DFT results

1. interstitial O in a stack of amorphous Al2O3 between TiN(001) electrodes, 2.5 Å inside the electrode from interface 1, 8.6×10¹³ per cm²: r2SCAN (remark: one site in one model; the defect moves or rebonds away from this site) shortest bond distance from the O atom, to a neighboring Ti 1.96 angstrom, Bader charge of the O atom -1.34 e
2. O in place of N in a stack of (010) monoclinic HfO2 between (001) TiN electrodes, interface 1, first electrode layer from the oxide, 5 titanium neighbours, N = 9.4×10¹³ cm⁻²: r2SCAN (remark: one site in one model) shortest bond distance from the O atom, to a neighboring Ti 2.12 angstrom, Bader charge of the O atom -1.40 e
3. O on N's site in a stack of amorphous ZrO2 between TiN(001) electrodes, 4.2 Å inside the electrode from interface 1, at a site bonded to 6 Ti, 8.6×10¹³ per cm²: r2SCAN (remark: one site in one model) shortest bond distance from the O atom, to a neighboring Ti 2.16 angstrom, Bader charge of the O atom -1.47 e
4. O interstitial in an O-enriched TiN(001)/a-SiO2/TiN(001) stack (+1.7 O/nm²), 2.2 Å into the electrode, measured from interface 1, 8.6×10¹³/cm²: r2SCAN (remark: one site in one model; the defect moves or rebonds away from this site) shortest bond distance from the O atom, to a neighboring Ti 2.16 angstrom, Bader charge of the O atom -1.43 e